Calculated properties

## intermetallic LaIr2Al3 in #63, 193Ir Mössbauer resonance
r²SCAN results
quadrupole splitting ΔEQ of Ir: -4.11 mm/s
EFG Vzz (Ir): -26.5 ×10²¹ V/m²
quadrupole asymmetry parameter for iridium: 0.18

## lithium lanthanum niobium oxide LiLa2NbO6 in #14
GW (G₀W₀@r2SCAN) results
calculated minimum direct band gap: 5.53 eV
calculated Eg^SOC: 5.43 eV
calculated lowest direct bandgap including spin-orbit interaction: 5.52 eV

## intermetallic TiRhPtSn in #119
r²SCAN results
EFG Vzz (Pt): 3.21 ×10²¹ V/m²
quadrupole asymmetry parameter for platinum: 0.00

## intermetallic Fe5Al2 in #166
r²SCAN results
hyperbolic spectral bandwidth Δ(ħω): 0.00 eV

## La5PtCu2 in I4/mcm
r²SCAN results
EFG Vzz (Pt): -15.2 ×10²¹ V/m²
quadrupole asymmetry parameter for platinum: 0.00

## KGa3 in I-4m2
r²SCAN results
rms thermal displacement of K atoms parallel to c at 298 K: 0.148 Å
K RMS displacement ⊥ c at 298 K: 0.164 Å
rms thermal displacement of Ga atoms parallel to c at 298 K: 0.104 Å
Ga RMS displacement ⊥ c at 298 K: 0.113 Å

## calcium aluminum telluride CaAl2Te4 in #125, Mn(Al) defect, 2c position, (x, y, z) = (0.75, 0.25, 0), growth chemical potentials minimizing the defect's E_form
r2SCAN+rVV10 with HSE06 band edges results
formation energy (charge +1, Fermi level at VBM): 0.79 eV
formation energy (charge 0, Fermi level at VBM): 0.97 eV

## zirconium molybdenum oxide ZrMo2O8 in #12, Zr(Mo) defect, growth conditions giving the lowest defect formation energy
r2SCAN+rVV10 with HSE06 band edges results
formation energy (charge +4, Fermi level at VBM): -1.92 eV
formation energy (charge +3, Fermi level at VBM): -0.52 eV
formation energy (charge +2, Fermi level at VBM): 0.95 eV

## intermetallic Ti8MnCu3 in #123
r2SCAN + SOC results
Mn orbital moment for magnetization along the c axis: 0.005 μB
orbital contribution to the Mn magnetic moment with spins oriented along the a axis: 0.006 μB

## IMnO2Sr in #63
r2SCAN + SOC results
m_orb(Mn) for M ∥ b: -0.016 μB
Mn orbital moment for magnetization along the c axis: 0.000 μB
I orbital moment for magnetization along the c axis: 0.005 μB

## Na2O7Sb4 in #15, Sn(Sb) defect, at (0.14, 0.25, 0.68), Wyckoff 8f, defect E_form minimized over allowed chemical potentials
r2SCAN with HSE06 band edges results
formation energy (charge +1, Fermi level at VBM): 0.48 eV

## scheelite-type SrZnF4 (112) deposited on orthorhombic PbCl2 (001)
r2SCAN+rVV10 with HSE06 band edges results
remark: this method missed its lab check
CBO (film − the substrate): 0.92 eV

## potassium lead mercury chloride KPbHgCl5 in #15
r2SCAN+rVV10 results
EFG Vzz (Hg): -9.51 ×10²¹ V/m²
quadrupole asymmetry parameter for mercury: 1
Hg quadrupolar coupling magnitude: 89.0 MHz
highest Hg NQR frequency: 51.4 MHz

## AuBr4Sb in #15
r2SCAN+rVV10 results
EFG Vzz (Au): -36.9 ×10²¹ V/m²
quadrupole asymmetry parameter for gold: 0.04
Au quadrupolar coupling magnitude: 488 MHz
highest Au NQR frequency: 244 MHz

## copper nickel manganese selenide CuNiMnSe3 in #11
r2SCAN + SOC results
magnetocrystalline anisotropy coefficient: 0.41 MJ/m³
anisotropy energy E_ani: 0.15 meV per magnetic atom
magnetic anisotropy field HK: 4.2 T
κ (magnetic hardness): 2.93
upper bound on (BH)_max: 12 kJ/m³

## La2RhPdAu in P21/m
r²SCAN results
EFG Vzz (Au): 23.9 ×10²¹ V/m²
quadrupole asymmetry parameter for gold: 0.14
Au quadrupolar coupling magnitude: 317 MHz
highest Au NQR frequency: 159 MHz

## intermetallic Ca2RuPtSn4 in #38
r²SCAN results
quadrupole asymmetry parameter for ruthenium: 0.61
EFG Vzz (Pt): 7.76 ×10²¹ V/m²
quadrupole asymmetry parameter for platinum: 0.75

## La3IrIn3Sn2 in P-62m, 193Ir Mössbauer spectrum
r²SCAN results
quadrupole splitting ΔEQ of Ir: 1.08 mm/s
EFG Vzz (Ir): 7.00 ×10²¹ V/m²
quadrupole asymmetry parameter for iridium: 0.00

## barium phosphide BaP10 in #36
HSE06 + SOC results
undoped Seebeck coefficient α at 900 K (scattering rate ∝ DOS): 138 μV/K

## intermetallic CaYRh in #107
r2SCAN+rVV10 results
EFG Vzz (Rh): 2.52 ×10²¹ V/m²

## NaO7P2Y in #4, evaluated at temperature T = 300 K
r²SCAN results
κL,a: 1.5 W m⁻¹ K⁻¹
lattice thermal conductivity along the b axis: 1.3 W m⁻¹ K⁻¹
c-axis lattice thermal conductivity: 1.1 W m⁻¹ K⁻¹

## As3Ga5Se3 in #25, Gd(Ga) defect, Wyckoff site 2g, x = 0, y = 0.34, z = 0.01, growth conditions minimizing the defect's E_form
r2SCAN+rVV10 with HSE06 band edges results
formation energy (charge +1, Fermi level at VBM): 1.56 eV
formation energy (charge 0, Fermi level at VBM): 1.65 eV

## HgC4N3H5Cl2 in #11
r2SCAN+rVV10 results
EFG Vzz (Hg): 27.4 ×10²¹ V/m²
quadrupole asymmetry parameter for mercury: 0.86
Hg quadrupolar coupling magnitude: 256 MHz
highest Hg NQR frequency: 143 MHz

## GeSi2As3 in C2/m, Sn on As's site, site 4i at 0.34 0 0.95
HSE06 results
trap level Et − Ev (0/-1): 0.06 eV
trap depth Ec − Et (0/-1): 1.19 eV

## yttrium scandium iridium silicide Y3Sc3IrSi2 in #189
r²SCAN results
EFG Vzz (Ir): 4.61 ×10²¹ V/m²
quadrupole asymmetry parameter for iridium: 0.00
Ir quadrupolar coupling magnitude: 90.9 MHz
highest Ir NQR frequency: 45.5 MHz

## BaAgIrF6 in P312, 193Ir Mössbauer spectrum
r²SCAN results
quadrupole splitting ΔEQ of Ir: -0.32 mm/s
EFG Vzz (Ir): -2.06 ×10²¹ V/m²
quadrupole asymmetry parameter for iridium: 0.00

## Cmcm V2B3(111) on P63/mmc AuSn(0001)
r2SCAN+rVV10 results
work of separation: 2.13 J/m^2

## YMn2Ga2C in P4/mmm
r2SCAN + SOC results
Mn orbital moment for magnetization along the c axis: 0.006 μB
Ga orbital moment for magnetization along the c axis: -0.003 μB
orbital contribution to the Mn magnetic moment with spins oriented along the a axis: 0.008 μB
orbital contribution to the Ga magnetic moment with spins oriented along the a axis: -0.001 μB

## monolayer BiOBr on ZrSiSe
r2SCAN+rVV10 with HSE06 band edges results
remark: this method failed a lab check: a barrier's change between two contacts, against spectra
Ec − EF at the interface: -0.037 eV

## bismuth iridium oxide BiIr2O6 in #162, 193Ir Mössbauer resonance
r²SCAN results
quadrupole splitting ΔEQ of Ir: 1.03 mm/s
EFG Vzz (Ir): 6.69 ×10²¹ V/m²
quadrupole asymmetry parameter for iridium: 0.00

## CHf2In MAX phase, positive charge carriers (holes)
r2SCAN + SOC results
remark: The undoped crystal's own electrons and holes change the coefficient by 10 μV/K or more up to 10²¹ per cm³ at 300 K, up to 10²¹ at 600 K and up to 10²¹ at 900 K, and the second set's often at heavier doping and lower temperature too. Those values hang on the overlap, and on giving electrons and holes the same relaxation time. r2SCAN can close a real gap
thermopower at 900 K for a doping level of 1e+20 cm⁻³: 7 μV/K

## TiV2Ir in Ama2
r²SCAN results
Ir quadrupolar coupling magnitude: 53.6 MHz
highest Ir NQR frequency: 26.9 MHz